Calculated properties

r2SCAN predicts that VNb₅N₆ [P-62m] has an e-ph resistivity at 300 K (I ∥ ab) of 26.55 μΩ cm, a phonon-limited resistivity along the c axis at 300 K of 19.04 μΩ cm, a λ_e-ph of 0.188 and an electronic mean free path ℓ at 300 K of 11.91 nm.

PET-OMat-S (machine-learned potential) predicts that La₄RuCu [Cmmm] (remark: without LO-TO splitting) has a top zone-centre optical mode of 144 cm⁻¹.